Computed values

Task: estimate the ωB97X-V result for the transition state for the gas-phase ligand-exchange reaction RuCl4 + Al(C2H5)3 → Ru(C2H5)Cl3 + Al(C2H5)2Cl (singlet path).
Answer: length of the Ru-Cl bond being cleaved 2.20 Å, breaking-bond Ru-Cl MBO 0.97, length of the Al-C bond being cleaved 1.98 Å, breaking-bond Al-C MBO 1.00, forming Ru–C bond length 3.42 Å and Mayer bond order of the incipient Ru···C bond 0.04

Task: estimate the ωB97X-D3(BJ) result for the transition state of the gas-phase abstraction reaction between RuCl4 and CH3 to give RuCl3 and CH3Cl (doublet path).
Answer: length of the Ru-Cl bond being cleaved 2.35 Å, breaking-bond Ru-Cl MBO 0.81, forming C–Cl bond length 2.22 Å and Mayer bond order of the incipient C···Cl bond 0.37

Task: estimate the ωB97X-D3(BJ) result for the pre-reactive complex in the gas-phase insertion reaction of RuCl2(CO)3 with SiF2 to give Ru(SiClF2)Cl(CO)3 (singlet).
Answer: Ru-Cl internuclear distance for the bond broken in going from reactants to products 2.41 Å, Ru-Cl Mayer bond order (bond broken by the reaction) 0.62, Ru–Si separation for the bond created by the reaction 3.22 Å, Ru-Si Mayer bond order (bond formed by the reaction) 0.06, Si–Cl separation for the bond created by the reaction 2.42 Å and Si-Cl Mayer bond order (bond formed by the reaction) 0.57